r2SCAN+rVV10//rev-vdW-DF2 run on HCl adsorbed on Cl-precovered Ru(0001) with 7.9 Cl atoms per nm², surface cell area 1.02 nm² (remark: the same calculation in rev-vdW-DF2 missed its lab check on clean surfaces; an adsorbed state may be short-lived; it binds differently on the clean surface) finished: ΔΔE_ads vs. clean surface (positive = weaker binding) = 0.30 eV